Simulation summary

An H atom (neighbours Zn at 1.68 Å (which has 3 O), Ga at 1.72 Å (4 O); nearest O at 2.44 and 2.45 Å) at interstitial H (charge -1; as H on metal; nearest metals Zn at 1.7 Å, Ga at 1.7 Å, Zn at 3.1 Å, Ga at 3.2 Å and Zn at 3.2 Å) in non-crystalline Ga-Zn oxide of metal composition Ga:Zn = 5:1 was studied in HSE06 on r2SCAN geometries (remark: such values missed their lab check, which had only other elements; a learned potential made the glass; usually not the lowest form at this charge; includes a lasting rearrangement of the glass), where its electric quadrupole coupling constant C_Q of the ²H nucleus equals 0.081 MHz and its asymmetry parameter of the nuclear quadrupole interaction equals 0.19.
An H atom (neighbours Ga at 1.59 Å (which has 3 O), In at 2.33 Å (5 O); nearest O at 2.60 and 2.71 Å) at an O vacancy holding one H (charge +1; as H on metal; the missing O was bonded to 2 In and 1 Ga; nearest metals Ga at 1.8 Å, In at 2.3 Å, In at 2.4 Å, Ga at 3.3 Å and Zn at 3.4 Å) in amorphous InGaZnO$_{4}$ with a low mass density of 4.75 g cm⁻³ was studied in LAK on r2SCAN geometries (remark: such values missed their lab check, which had only other elements; a learned potential made the glass), where its electric quadrupole coupling constant C_Q of the ²H nucleus equals 0.082 MHz and its asymmetry parameter of the nuclear quadrupole interaction equals 0.03.
Within r²SCAN, an H atom (of a hydroxyl; nearest O at 1.023 and 1.48 Å; its O has Zn at 1.99 Å (which has 4 O), In at 2.20 Å (6 O), In at 2.27 Å (6 O)) at interstitial H (charge -1; as a hydroxyl; nearest metals Zn at 2.0 Å, In at 2.4 Å, In at 2.7 Å, In at 2.7 Å and In at 3.0 Å) in non-crystalline In-Zn oxide of metal composition In:Zn = 1:1 (remark: such values missed their lab check, which had only other elements; a learned potential made the glass; metals trap two of the electrons, and in HSE06 such forms are almost never as stable as charge +1) is found to have an electric quadrupole coupling constant C_Q of the ²H nucleus of 0.143 MHz and an asymmetry parameter of the nuclear quadrupole interaction of 0.20.
An H atom (of a hydroxyl; nearest O at 0.973 and 2.15 Å; its O has Zn at 1.98 Å (which has 5 O), In at 2.23 Å (5 O), In at 2.38 Å (6 O)) at interstitial H (charge -1; as a hydroxyl; nearest metals Zn at 2.4 Å, In at 2.6 Å, In at 2.6 Å, In at 3.0 Å and In at 3.0 Å) in a-InGaZnO (In:Ga:Zn = 4:2:3) was studied in LAK on r2SCAN geometries (remark: such values missed their lab check, which had only other elements; a learned potential made the glass; it may ionize in a larger cell; metals trap two of the electrons, and in HSE06 such forms are almost never as stable as charge +1; includes a lasting rearrangement of the glass), where its electric quadrupole coupling constant C_Q of the ²H nucleus equals 0.279 MHz and its asymmetry parameter of the nuclear quadrupole interaction equals 0.07.
Within HSE06 on r2SCAN geometries, an H atom (of a hydroxyl; nearest O at 0.976 and 1.90 Å; its O has In at 2.14 Å (which has 6 O), In at 2.17 Å (6 O)) at interstitial H (charge -1; as a hydroxyl; nearest metals In at 2.5 Å, In at 2.8 Å, In at 2.8 Å, In at 3.1 Å and In at 3.4 Å) in non-crystalline In-Zn oxide of metal composition In:Zn = 2:1 (remark: such values missed their lab check, which had only other elements; a learned potential made the glass; metals trap two of the electrons, and in HSE06 such forms are almost never as stable as charge +1; includes a lasting rearrangement of the glass) is found to have an electric quadrupole coupling constant C_Q of the ²H nucleus of 0.263 MHz and an asymmetry parameter of the nuclear quadrupole interaction of 0.05.
Within HSE06 on r2SCAN geometries, an H atom (of a hydroxyl; nearest O at 0.978 and 2.27 Å; its O has Ga at 1.90 Å (which has 4 O), Zn at 2.07 Å (5 O)) at interstitial H (charge +1; as a hydroxyl; nearest metals Ga at 2.4 Å, Zn at 2.6 Å, Zn at 2.8 Å, Ga at 2.8 Å and In at 3.0 Å) in a-InGaZnO (In:Ga:Zn = 1:1:2) (remark: such values missed their lab check, which had only other elements; a learned potential made the glass) is found to have an electric quadrupole coupling constant C_Q of the ²H nucleus of 0.262 MHz and an asymmetry parameter of the nuclear quadrupole interaction of 0.04.
An H atom (of a hydroxyl; nearest O at 0.989 and 1.61 Å; its O has In at 2.11 Å (which has 5 O), In at 2.12 Å (6 O)) at interstitial H (charge -1; as a hydroxyl; nearest metals Ga at 2.6 Å, In at 2.6 Å, In at 2.6 Å, In at 2.7 Å and In at 3.2 Å) in non-crystalline In-Ga oxide of metal composition In:Ga = 1:1 was studied in HSE06 on r2SCAN geometries (remark: such values missed their lab check, which had only other elements; a learned potential made the glass; it may ionize in a larger cell; metals trap two of the electrons, and in HSE06 such forms are almost never as stable as charge +1), where its electric quadrupole coupling constant C_Q of the ²H nucleus equals 0.213 MHz and its asymmetry parameter of the nuclear quadrupole interaction equals 0.06.
An H atom (of a hydroxyl; nearest O at 1.008 and 1.52 Å; its O has Ga at 1.85 Å (which has 4 O), Zn at 1.95 Å (4 O)) at interstitial H (charge -1; as a hydroxyl; nearest metals Zn at 2.4 Å, Ga at 2.5 Å, Zn at 2.6 Å, Ga at 2.7 Å and Zn at 2.7 Å) in a-InGaZnO (In:Ga:Zn = 1:2:1) was studied in LAK on r2SCAN geometries (remark: such values missed their lab check, which had only other elements; a learned potential made the glass; it may ionize in a larger cell; metals trap two of the electrons, and in HSE06 such forms are almost never as stable as charge +1), where its electric quadrupole coupling constant C_Q of the ²H nucleus equals 0.170 MHz and its asymmetry parameter of the nuclear quadrupole interaction equals 0.10.
Within HSE06 on r2SCAN geometries, an H atom (neighbours In at 1.79 Å (which has 3 O), In at 2.06 Å (5 O); nearest O at 2.51 and 2.77 Å) at an O vacancy holding one H (charge +1; as H on metal; the missing O was bonded to 3 In; nearest metals In at 1.8 Å, In at 2.2 Å, In at 2.3 Å, In at 3.2 Å and In at 3.6 Å) in a-InGaZnO (In:Ga:Zn = 10:1:1) (remark: such values missed their lab check, which had only other elements; a learned potential made the glass) is found to have an electric quadrupole coupling constant C_Q of the ²H nucleus of 0.065 MHz and an asymmetry parameter of the nuclear quadrupole interaction of 0.33.
An H atom (neighbours Zn at 1.91 Å (which has 4 O), In at 2.10 Å (5 O), In at 2.10 Å (5 O); nearest O at 2.58 and 2.66 Å) at an O vacancy holding one H (charge +1; as H on metal; the missing O was bonded to 3 In and 1 Zn; nearest metals Zn at 1.9 Å, In at 2.1 Å, In at 2.2 Å, In at 2.4 Å and In at 3.6 Å) in amorphous In-Ga-Zn oxide (In:Ga:Zn = 4:1:1) was studied in HSE06 on r2SCAN geometries (remark: such values missed their lab check, which had only other elements; a learned potential made the glass), where its electric quadrupole coupling constant C_Q of the ²H nucleus equals -0.016 MHz and its asymmetry parameter of the nuclear quadrupole interaction equals 0.52.
Within r²SCAN, an H atom (neighbours Zn at 1.61 Å (which has 3 O), In at 2.09 Å (5 O); nearest O at 2.46 and 2.65 Å) at interstitial H (charge -1; as H on metal; nearest metals Zn at 1.6 Å, In at 2.1 Å, Ga at 2.7 Å, Zn at 2.8 Å and In at 3.2 Å) in a-InGaZnO (In:Ga:Zn = 2:1:1) (remark: such values missed their lab check, which had only other elements; a learned potential made the glass; usually not the lowest form at this charge) is found to have an electric quadrupole coupling constant C_Q of the ²H nucleus of 0.063 MHz and an asymmetry parameter of the nuclear quadrupole interaction of 0.22.
Within HSE06 on r2SCAN geometries, an H atom (neighbours Zn at 1.86 Å (which has 3 O), In at 1.89 Å (5 O); nearest O at 2.38 and 2.48 Å) at an O vacancy holding one H (charge -1; as H on metal; the missing O was bonded to 1 In, 1 Ga and 2 Zn; nearest metals Zn at 1.4 Å, Ga at 1.6 Å, Zn at 2.3 Å, In at 2.4 Å and Ga at 3.4 Å) in a-InGaZnO (In:Ga:Zn = 1:3:2) (remark: such values missed their lab check, which had only other elements; a learned potential made the glass; it may ionize in a larger cell; metals trap two of the electrons, and in HSE06 such forms are almost never as stable as charge +1) is found to have an electric quadrupole coupling constant C_Q of the ²H nucleus of 0.043 MHz and an asymmetry parameter of the nuclear quadrupole interaction of 0.14.
An H atom (of a hydroxyl; nearest O at 0.971 and 2.26 Å; its O has Zn at 2.02 Å (which has 4 O), Zn at 2.05 Å (5 O)) at an O vacancy holding two H (charge +2; as one H on metal and a hydroxyl; the missing O was bonded to 1 Ga and 3 Zn; nearest metals Ga at 1.9 Å, Zn at 1.9 Å, Zn at 2.1 Å, Zn at 2.8 Å and Zn at 3.3 Å) in non-crystalline Ga-Zn oxide of metal composition Ga:Zn = 1:2 was studied in LAK on r2SCAN geometries (remark: such values missed their lab check, which had only other elements; a learned potential made the glass), where its electric quadrupole coupling constant C_Q of the ²H nucleus equals 0.287 MHz and its asymmetry parameter of the nuclear quadrupole interaction equals 0.01.
An H atom (neighbours In at 1.84 Å (which has 6 O), In at 2.00 Å (5 O); nearest O at 2.33 and 2.49 Å) at interstitial H (charge -1; as H on metal; nearest metals In at 1.8 Å, In at 2.0 Å, Ga at 2.8 Å, In at 3.0 Å and Ga at 3.7 Å) in non-crystalline In-Ga oxide of metal composition In:Ga = 3:1 was studied in r²SCAN (remark: such values missed their lab check, which had only other elements; a learned potential made the glass; usually not the lowest form at this charge), where its electric quadrupole coupling constant C_Q of the ²H nucleus equals 0.049 MHz and its asymmetry parameter of the nuclear quadrupole interaction equals 0.47.
An H atom (neighbours Ga at 1.53 Å (which has 3 O), Ga at 2.10 Å (5 O); nearest O at 2.30 and 2.45 Å) at an O vacancy holding one H (charge -1; as H on metal; the missing O was bonded to 1 In, 2 Ga and 1 Zn; nearest metals Zn at 1.5 Å, Ga at 1.8 Å, Ga at 2.1 Å, Zn at 2.6 Å and In at 3.6 Å) in a-InGaZnO (In:Ga:Zn = 2:3:1) was studied in LAK on r2SCAN geometries (remark: such values missed their lab check, which had only other elements; a learned potential made the glass; metals trap two of the electrons, and in HSE06 such forms are almost never as stable as charge +1), where its electric quadrupole coupling constant C_Q of the ²H nucleus equals 0.093 MHz and its asymmetry parameter of the nuclear quadrupole interaction equals 0.23.
An H atom (of a hydroxyl; nearest O at 0.983 and 1.97 Å; its O has Ga at 2.00 Å (which has 5 O), In at 2.22 Å (6 O), In at 2.26 Å (5 O)) at interstitial H (charge -1; as a hydroxyl; nearest metals Ga at 2.3 Å, In at 2.4 Å, Zn at 2.7 Å, In at 2.7 Å and Zn at 2.8 Å) in a-InGaZnO (In:Ga:Zn = 2:1:2) was studied in LAK on r2SCAN geometries (remark: such values missed their lab check, which had only other elements; a learned potential made the glass; it may ionize in a larger cell; metals trap two of the electrons, and in HSE06 such forms are almost never as stable as charge +1), where its electric quadrupole coupling constant C_Q of the ²H nucleus equals 0.242 MHz and its asymmetry parameter of the nuclear quadrupole interaction equals 0.01.